{"formula": "clean Ir(111) surface", "case": "surface Ir atom (bonded to 9 Ir, and to B of the adsorbate; 0.1 Å above the adsorbate-free surface's top heavy atom) beside reacted BH3 (split into BH (on Ir) and 2 × H (on Ir)), 0.98 nm⁻² coverage", "xc": "r²SCAN ΔSCF on r²SCAN+rVV10 geometries", "remark": "its lab check passed, but had no case like this; other products may be lower", "BE(Ir 4f7/2) relative to the Fermi edge with single-line experimental calibration [eV]": 60.40, "Ir 4f7/2 core-level shift with respect to the substrate line [eV]": -0.41, "initial-state contribution to the substrate-referenced iridium 4f7/2 binding-energy shift [eV]": -0.49, "screening component of the substrate-referenced iridium 4f7/2 binding-energy shift [eV]": 0.08}